Calculated properties

## InN2Sc [P4/mmm]
LDA results
lattice parameter along the a axis: 3.194 Å
cell length c: 4.569 Å
ρ: 6.691 g cm⁻³
mean nearest-neighbour distance: 2.258 Å

## Ge2SeTe, atomically thin sheet
LDA results
EA: 3.96 eV

## Ga4As3Bi [Pmm2], +1.5% biaxial strain in the (001) plane, other dimensions held
SevenNet-0 (machine-learned potential) results
strain energy: 3.467 meV/atom
avg. in-plane stress (+ = tension): 1.391 GPa

## In4Se [P-421c], lattice parameters set to In4S values
PBEsol results
mean nearest-neighbour distance: 2.949 Å
mean Se-site bond distance (CN = 8): 2.951 Å

## B4NP3 [Pmm2]
PBE+D3 results
directional harmonic mean hole mass ⟨1/m_h*⟩⁻¹: 0.299 m_e

## GeSb2SnTe5 [R3m]
r2SCAN+rVV10 results
ΔE_f: -0.13 eV per atom

## H4TiZr [C2/m], -1% isotropic strain within the (001) plane
PBEsol results
atomic volume: 7.9 Å^3/atom

## Al2O3 [R-3]
SevenNet-0 (machine-learned potential) results
compression modulus: 187 GPa
observed: Al2O3 (phase not stated): bulk modulus = 252 GPa (300 K)